Computed values

Crystal; Symmetry; System; Functional; Remark; Result
wurtzite AlN; P63mc; Os on Al's site, charge 0, spin 1/2, about Cs symmetry, nucleus: Al with 4 N at 1.88 to 1.90 Å, 3.15 Å from the atom with the most spin, mean of 2 alike; DD-PBE0 on HSE06 geometries; -; "²⁷Al quadrupolar coupling constant -1.83 MHz; site spin magnetisation (Voronoi-cell integration) 0.007 electrons"
α-Al2O3; R-3c; Mn on Al's site, charge -1, spin 5/2, about C3 symmetry, nucleus: Al with 6 O at 1.80 to 2.00 Å, 3.16 Å from the atom with the most spin, mean of 3 alike; r2SCAN on HSE06 geometries; -; "²⁷Al quadrupolar coupling constant -4.05 MHz; site spin magnetisation (Voronoi-cell integration) 0.003 electrons"
α-quartz SiO2; P3221, #154; Li interstitial neighboring an Al substitutional on Si, charge -1, spin 1/2, about C1 symmetry, nucleus: Al with 4 O at 1.70 to 1.76 Å and 1 Li at 2.56 Å, part of the defect, 5.06 Å from the atom with the most spin; DD-PBE0 on HSE06 geometries; "this charge is never the stable one; the sign means little, as η is near 1"; ²⁷Al quadrupolar coupling constant 7.86 MHz
hexagonal La2O3; P-3m1, #164; O monovacancy neighboring an Al substitutional on La, charge +1, spin 1/2, on the O site with 6 La at a mean 2.73 Å, about Cs symmetry, nucleus: Al with 4 O at 1.80 to 1.81 Å, part of the defect, 6.01 Å from the atom with the most spin; PBEsol on HSE06 geometries; -; "²⁷Al quadrupolar coupling constant 7.94 MHz; site spin magnetisation (Voronoi-cell integration) 0.008 electrons"